Simulation summary

| Formula | System | Functional | Remark | Maximum displacement d_max of any atom in the sheet [angstrom] | M_tot (spin) [Bohr magnetons] |
|---|---|---|---|---|---|
| one O2 molecule on defect-free suspended single-layer InSe | in the van der Waals well | r²SCAN+rVV10 | the molecule can also react with the sheet | 0.01 | 2 |